First-principles data

Task: estimate the PBEsol result for a 2D sheet of SSe₅Sn₂Zr.
Answer: electron effective mass m* 0.48 m₀

Q: What does PBE give for Pb on the In site (Pb_In) in hexagonal InN (1/18 substitution) (remark: doubtful: it includes the strain energy of another functional's geometry)?
A: The ΔE_sub is 1.62 eV.

Q: What does LDA give for KTiSn₂O₆ (potassium titanium tin oxide) (space group #38) (remark: doubtful: it includes the strain energy of another functional's geometry)?
A: The ΔEf is -2.07 eV per atom.

Task: estimate the MACE-MPA-0+D3(BJ) (machine-learned potential) result for a 2D sheet of ordered Hf₀.₈Zr₀.₂S₂ (space group #12) (2-layer-thick film).
Answer: cleavage energy Ecl 0.38 J/m^2

Task: estimate the PBE result for the (110) surface of Si2N2O (space group Cmc21) (9.4 Å film) (remark: doubtful: it includes the strain energy of another functional's geometry).
Answer: surface energy per unit area 1.81 J/m^2

Q: What does PBE give for CGe₄Si₆Sn (space group #8)?
A: The theoretical band gap is 0.00 eV.

Q: What does PBEsol give for C₅Si₄Ti (space group #160)?
A: The a is 3.113 Å and the unit cell dimension c is 38.72 Å.

Task: estimate the PBEsol result for the (11-20) surface of RbCd4As3 (space group R-3m) (6.7 Å film).
Answer: average nearest-neighbour interatomic distance 2.760 Å, geometric slab thickness excluding atomic radii 4.972 Å and smallest interatomic separation 2.574 Å

Q: What does MACE-MPA-0+D3(BJ) (machine-learned potential) give for ordered Sn₀.₅Ge₀.₅O₂(001) (space group #14) (5.1 Å thick film)?
A: The surface energy per unit area is 1.47 J/m^2.

Task: estimate the r²SCAN+rVV10 result for a neutral Ga antisite on the P site (Ga_P) (site 3 of 4) in InGa₃Al₂P₆ (indium gallium aluminum phosphide) (space group #146) (24-atom simulation cell, with respect to the elemental phases) (remark: doubtful: it includes the strain energy of another functional's geometry).
Answer: E_form 2.93 eV

Task: estimate the PBE result for C₃GeSi₄ (space group #215).
Answer: mixing enthalpy with respect to F-43m SiC and F-43m SiGe 402.8 meV/atom

Task: estimate the r2SCAN result for a (11-20) surface slab of CdS (cadmium sulfide) (slab thickness of about 8 Å).
Answer: theoretical band gap 2.26 eV